EuPtGaSn (space group Cmc2_1); r2SCAN; K_0 65 GPa
CsCl-type caesium iodide; PBEsol's bands and phonons, by Fröhlich's formula; Fröhlich parameter max(α_e, α_h) 6.6
V2P (space group Pmmn), double counting: fixed, kelvin: 600; PBEsol+DMFT at 600 K with a fixed double counting, paramagnetic; paramagnetic DMFT band gap 0.0 eV; DMFT quasiparticle mass enhancement m*/m_b 1.5; γ per formula unit (DMFT) 11.5 mJ/(mol K²); largest long-lived local moment along one axis in paramagnetic DMFT 0.6 Bohr magnetons; largest DMFT instantaneous local moment m_inst along the spin quantisation axis 1.95 Bohr magnetons
YAsOSe2 (space group P2_1/m); r2SCAN; calculated density 5.22 g/cm^3; E_compound − E_competing phases 13 meV atom⁻¹; cohesive energy per atom 4.74 eV per atom
bismuth sesquioxide (space group Pmn2_1); r2SCAN+rVV10; calculated density 9.12 g/cm^3; cohesive energy per atom 3.96 eV per atom [lab value: Bi2O3 (monoclinic, P21/c): density = 9.04 g/cm³, cohesive energy = 3.573 eV per atom (0 K)]
CoCrF6 (space group P-1); r2SCAN+U; net magnetic moment μ 0.12 μ_B/atom
NaTlI2 (space group I4/mcm); HSE06 with spin-orbit coupling; ΔE_g (smallest vertical gap minus band gap, HSE06 with SOC) 0.00 eV; E_g(HSE06) − E_g(HSE06+SOC) 0.40 eV
Sc2Fe3Co (space group R-3m); r2SCAN; heat of formation -0.25 eV per atom